Within PBEsol on HSE06 geometries, Cr on Al's site in wurtzite AlN (space group P63mc) (charge -2, spin 5/2, about C3v symmetry, nucleus: Al with 4 N at 1.82 to 1.91 Å, 3.16 Å from the atom with the most spin, mean of 3 alike) (remark: the isotropic part lacks core polarization) is found to have a ²⁷Al isotropic hyperfine coupling constant of 3.97 MHz and an axial part b of the aluminum-27 hyperfine interaction (A∥ = A_iso + 2b) of 0.48 MHz.